DFT results

CrInBr3 in P2_1/c was studied in HSE06 hybrid DFT, where its maximum local spin moment equals 3.787 μ_B.